DFT results

Crystal & Space group & Case & Method & Remark & Principal ¹⁹⁹Hg hyperfine value (smallest in size) [MHz] & Principal ¹⁹⁹Hg hyperfine value (middle in size) [MHz] & Principal ¹⁹⁹Hg hyperfine value (largest in size) [MHz] \\
\hline
indium gallium zinc oxide (InGaZnO$_{4}$) & P2/m & substitutional Hg on the Ga site, Ga and Zn ordered in rows, charge 0, spin 1/2, about Cs symmetry, nucleus: Hg with 5 O at 2.09 to 2.21 Å, part of the defect, 2.18 Å from the atom with the most spin & DFT-HSE06 & the isotropic part lacks core polarization & -1672 & -2071 & -2080 \\